{"formula": "gas-phase reaction HfCl2(OiPr)2 → HfCl2(OiPr) + OiPr", "xc": "a collision-limit estimate on ωB97M(2)//PBE0-D3(BJ)", "remark": "not checked against measurements", "log10 of the upper limit to the high-pressure-limit rate constant (s⁻¹) at 200 °C": -37.5, "log10 of the upper limit to the high-pressure-limit rate constant (s⁻¹) at 300 °C": -27.5, "log10 of the upper limit to the high-pressure-limit rate constant (s⁻¹) at 400 °C": -20.5}
{"formula": "gas-phase reaction AlH2(NH2) → AlH2 + NH2", "xc": "a collision-limit estimate on r2SCAN-D4//PBE0-D3(BJ)", "remark": "not checked against measurements", "log10 of the upper limit to the high-pressure-limit rate constant (s⁻¹) at 200 °C": -29.8, "log10 of the upper limit to the high-pressure-limit rate constant (s⁻¹) at 300 °C": -21.4, "log10 of the upper limit to the high-pressure-limit rate constant (s⁻¹) at 400 °C": -15.6}
{"formula": "gas-phase reaction Sn(iBu)Cl3 → SnCl3 + iBu", "xc": "a collision-limit estimate on CCSD(T)//PBE0-D3(BJ)", "remark": "not checked against measurements", "log10 of the upper limit to the high-pressure-limit rate constant (s⁻¹) at 200 °C": -11.8, "log10 of the upper limit to the high-pressure-limit rate constant (s⁻¹) at 300 °C": -6.3, "log10 of the upper limit to the high-pressure-limit rate constant (s⁻¹) at 400 °C": -2.3}
{"formula": "gas-phase reaction Nb(NH2)5 → Nb(NH2)4 + NH2", "xc": "a collision-limit estimate on r2SCAN-D4//PBE0-D3(BJ)", "remark": "not checked against measurements", "log10 of the upper limit to the high-pressure-limit rate constant (s⁻¹) at 200 °C": -11.7, "log10 of the upper limit to the high-pressure-limit rate constant (s⁻¹) at 300 °C": -6.5, "log10 of the upper limit to the high-pressure-limit rate constant (s⁻¹) at 400 °C": -2.8}
{"formula": "the gas-phase reaction TaBr5 → TaBr4 + Br", "xc": "a collision-limit estimate on PBE0-D3(BJ)", "remark": "not checked against measurements", "log10 of the upper limit to the high-pressure-limit rate constant (s⁻¹) at 200 °C": -13.0, "log10 of the upper limit to the high-pressure-limit rate constant (s⁻¹) at 300 °C": -7.8, "log10 of the upper limit to the high-pressure-limit rate constant (s⁻¹) at 400 °C": -4.1}
{"formula": "gas-phase reaction SbF → Sb + F", "xc": "a collision-limit estimate on ωB97M-V//PBE0-D3(BJ)", "remark": "not checked against measurements", "log10 of the upper limit to the high-pressure-limit rate constant (s⁻¹) at 200 °C": -29.6, "log10 of the upper limit to the high-pressure-limit rate constant (s⁻¹) at 300 °C": -21.8, "log10 of the upper limit to the high-pressure-limit rate constant (s⁻¹) at 400 °C": -16.4}
{"formula": "gas-phase reaction Co(dmp)2 → Co(dmp) + dmp", "case": "dmp: 3-dimethylaminopropyl", "xc": "a collision-limit estimate on ωB97M(2)//PBE0-D3(BJ)", "remark": "not checked against measurements; far from the other functionals; a ground state's spin is unsure", "log10 of the upper limit to the high-pressure-limit rate constant (s⁻¹) at 200 °C": -15.8, "log10 of the upper limit to the high-pressure-limit rate constant (s⁻¹) at 300 °C": -9.1, "log10 of the upper limit to the high-pressure-limit rate constant (s⁻¹) at 400 °C": -4.3}
{"formula": "the gas-phase reaction [ZrF4]2 → 2 ZrF4", "xc": "a collision-limit estimate on CCSD(T)//PBE0-D3(BJ)", "remark": "not checked against measurements", "log10 of the upper limit to the high-pressure-limit rate constant (s⁻¹) at 200 °C": 5.8, "log10 of the upper limit to the high-pressure-limit rate constant (s⁻¹) at 300 °C": 7.9, "log10 of the upper limit to the high-pressure-limit rate constant (s⁻¹) at 400 °C": 9.3}
{"formula": "the gas-phase reaction Zr(NMe2)3(OEt) → Zr(NMe2)3 + OEt", "xc": "a collision-limit estimate on CCSD(T)//PBE0-D3(BJ)", "remark": "not checked against measurements", "log10 of the upper limit to the high-pressure-limit rate constant (s⁻¹) at 200 °C": -35.0, "log10 of the upper limit to the high-pressure-limit rate constant (s⁻¹) at 300 °C": -25.5, "log10 of the upper limit to the high-pressure-limit rate constant (s⁻¹) at 400 °C": -18.9}
{"formula": "gas-phase reaction [Li(NEtMe)]2 → 2 Li(NEtMe)", "xc": "a collision-limit estimate on ωB97M-V//PBE0-D3(BJ)", "remark": "not checked against measurements", "log10 of the upper limit to the high-pressure-limit rate constant (s⁻¹) at 200 °C": -5.3, "log10 of the upper limit to the high-pressure-limit rate constant (s⁻¹) at 300 °C": -1.0, "log10 of the upper limit to the high-pressure-limit rate constant (s⁻¹) at 400 °C": 2.0}
{"formula": "gas-phase reaction GaH2(SiH3) → GaH2 + SiH3", "xc": "a collision-limit estimate on CCSD(T)//PBE0-D3(BJ)", "remark": "not checked against measurements", "log10 of the upper limit to the high-pressure-limit rate constant (s⁻¹) at 200 °C": -15.1, "log10 of the upper limit to the high-pressure-limit rate constant (s⁻¹) at 300 °C": -9.5, "log10 of the upper limit to the high-pressure-limit rate constant (s⁻¹) at 400 °C": -5.6}
{"formula": "gas-phase reaction Lu(OH)3 → Lu(OH)2 + OH", "xc": "a collision-limit estimate on CCSD(T)//PBE0-D3(BJ)", "remark": "not checked against measurements", "log10 of the upper limit to the high-pressure-limit rate constant (s⁻¹) at 200 °C": -37.6, "log10 of the upper limit to the high-pressure-limit rate constant (s⁻¹) at 300 °C": -28.0, "log10 of the upper limit to the high-pressure-limit rate constant (s⁻¹) at 400 °C": -21.2}
{"formula": "gas-phase reaction WOBr4 → WOBr3 + Br", "xc": "a collision-limit estimate on PBE0-D3(BJ)", "remark": "not checked against measurements", "log10 of the upper limit to the high-pressure-limit rate constant (s⁻¹) at 200 °C": -5.2, "log10 of the upper limit to the high-pressure-limit rate constant (s⁻¹) at 300 °C": -1.2, "log10 of the upper limit to the high-pressure-limit rate constant (s⁻¹) at 400 °C": 1.6}
{"formula": "the gas-phase reaction BCl2(acac) → BCl2 + acac", "case": "acac: acetylacetonato", "xc": "a collision-limit estimate on ωB97M(2)//PBE0-D3(BJ)", "remark": "not checked against measurements", "log10 of the upper limit to the high-pressure-limit rate constant (s⁻¹) at 200 °C": -41.3, "log10 of the upper limit to the high-pressure-limit rate constant (s⁻¹) at 300 °C": -30.4, "log10 of the upper limit to the high-pressure-limit rate constant (s⁻¹) at 400 °C": -22.8}
{"formula": "gas-phase reaction Ga(nBu)Cl2 → GaCl2 + nBu", "xc": "a collision-limit estimate on r2SCAN-D4//PBE0-D3(BJ)", "remark": "not checked against measurements", "log10 of the upper limit to the high-pressure-limit rate constant (s⁻¹) at 200 °C": -10.6, "log10 of the upper limit to the high-pressure-limit rate constant (s⁻¹) at 300 °C": -5.2, "log10 of the upper limit to the high-pressure-limit rate constant (s⁻¹) at 400 °C": -1.4}
{"formula": "the gas-phase reaction SeMeBr → SeMe + Br", "xc": "a collision-limit estimate on CCSD(T)//PBE0-D3(BJ)", "remark": "not checked against measurements", "log10 of the upper limit to the high-pressure-limit rate constant (s⁻¹) at 200 °C": -7.4, "log10 of the upper limit to the high-pressure-limit rate constant (s⁻¹) at 300 °C": -3.4, "log10 of the upper limit to the high-pressure-limit rate constant (s⁻¹) at 400 °C": -0.5}